First-principles data

| Crystal | Space group | Functional | Optical birefringence | Index of refraction |
|---|---|---|---|---|
| Bi2In3Sb4S12Cl3 | C2/m, #12 | r2SCAN, of the electrons alone, at long wavelengths | 0.314 | 3.047 |